{"formula": "a parallel bilayer of WSe2 in AbA BcB stacking", "case": "at -2% biaxial strain, sites lettered from the bottom, anions in capitals", "xc": "HSE06-D3(BJ) on r2SCAN+rVV10 geometries", "remark": "not checked against measurements", "electrostatic potential step Δφ across the slab (vacuum above minus below) [mV]": -37.8}